With r2SCAN, we obtain for Sn4Ag4Ba3 [Immm] a λ at the reflectance dip of 500 nm and a R at the reflectance dip of 38 %.

With r2SCAN, we obtain for ordered BaMg0.2Zn0.8 [P4/mmm] a λ at the reflectance dip of 670 nm and a R at the reflectance dip of 51 %.

With r2SCAN, we obtain for MgZr2Rh4Zn [R-3m] a λ at the reflectance dip of 580 nm and a R at the reflectance dip of 34 %.

Calculations on ordered Hf0.5Ti0.5Ir3 [P4/mmm] with r2SCAN yield a λ at the reflectance dip of 700 nm and a R at the reflectance dip of 48 %.

Calculations on NbO2 [P-1] with r2SCAN yield a λ at the reflectance dip of 400 nm and a R at the reflectance dip of 13 %.

With r2SCAN, we obtain for Ni2Co7 [P-31m] a λ at the reflectance dip of 490 nm and a R at the reflectance dip of 58 %.

Calculations on Ag2Pd5La5 [C2/m] with r2SCAN yield a λ at the reflectance dip of 480 nm and a R at the reflectance dip of 41 %.

With r2SCAN, we obtain for Sc4NiC2Bi [P-6m2] a λ at the reflectance dip of 460 nm and a R at the reflectance dip of 43 %.

Calculations on KH2C10O8S4 [P-1] with r2SCAN yield a λ at the reflectance dip of 480 nm and a R at the reflectance dip of 9 %.

With r2SCAN, we obtain for In3Zn2Ba3 [Cmcm] a λ at the reflectance dip of 580 nm and a R at the reflectance dip of 44 %.

Calculations on Al12Ni7Mg2 [P-6] with r2SCAN yield a λ at the reflectance dip of 520 nm and a R at the reflectance dip of 51 %.

Calculations on IrCoCr2 [P4/mmm] with r2SCAN yield a λ at the reflectance dip of 640 nm and a R at the reflectance dip of 56 %.

With r2SCAN, we obtain for ScHf3Pt4 [Pm] a λ at the reflectance dip of 670 nm and a R at the reflectance dip of 45 %.

With r2SCAN, we obtain for NiAuZn4 [C2/m] a λ at the reflectance dip of 630 nm and a R at the reflectance dip of 57 %.

With r2SCAN, we obtain for CoYBC [P4/nmm] a λ at the reflectance dip of 560 nm and a R at the reflectance dip of 44 %.

Calculations on Y4Cu3O4S4 [I-42m] with r2SCAN yield a λ at the reflectance dip of 570 nm and a R at the reflectance dip of 14 %.